We ran DFT-HSE06 on AgGaTeSe (I212121, No. 24) and found that its calculated band gap is 1.33 eV.

When ThCN (C2/m, No. 12) is calculated with DFT-HSE06, the calculated band gap is 2.39 eV.

When AuIn5Se8 (C2, No. 5) is calculated with DFT-HSE06, the calculated band gap is 0.73 eV.

When NaBeN (Cmce, No. 64) is calculated with DFT-HSE06, the calculated band gap is 2.39 eV.

When CaHf(PO4)2 (Pnma, No. 62) is calculated with DFT-r2SCAN, the calculated band gap is 5.85 eV.

We ran DFT-HSE06 on cesium hydride (CsH) (Pm-3m, No. 221) and found that its calculated band gap is 3.65 eV. In experiments on CsH (Fm-3m), the band gap is 4.4 eV (at zero pressure).

We ran DFT-r2SCAN on LaCu6Ga6 (Immm) and found that its calculated band gap is 0.00 eV.

When Sr4SbI5 (C2/m, No. 12) is calculated with r2SCAN+rVV10, the calculated band gap is 1.80 eV.